First-principles data

amorphous oxide of Ga and Zn in the atomic ratio 1:5, Zn atom (bonded to 3 O; to 4 O without the defect; 2.75 Å from the defect) at an O vacancy (charge 0; the missing O was bonded to 1 Ga and 3 Zn; nearest metals Ga at 1.6 Å, Zn at 1.7 Å, Zn at 2.6 Å, Zn at 2.8 Å and Ga at 3.2 Å) by r²SCAN (remark: not checked against measurements; a learned potential made the glass; with the core hole its sign may differ) → initial-state contribution to the Zn 1s binding energy shift from the average over Zn atoms in the defect-free film 0.70 eV, Zn 1s binding energy shift in the initial-state approximation, relative to the same atom without the defect 0.41 eV